First-principles data

crystal; symmetry; system; functional; ⁶⁹Ga quadrupolar coupling constant CQ [MHz]; EFG asymmetry (Vxx − Vyy)/Vzz; ∫(ρ↑ − ρ↓) dV over the atom's Voronoi cell [electrons]; spin-up minus spin-down s occupation in the atom's PAW sphere [electrons]; net p-electron spin within the atom's projector augmented-wave sphere [electrons]; d-orbital spin population in the atom's PAW sphere [electrons]
wurtzite GaN; P63mc; Ge on Ga's site next to Mn on Ga's site, charge 0, spin 5/2, about C1 symmetry, nucleus: Ga with 4 N at 1.91 to 1.96 Å, 3.17 Å from the atom with the most spin; HSE06; -11.6; 0.31; 0.010; 0.002; 0.003; 0.003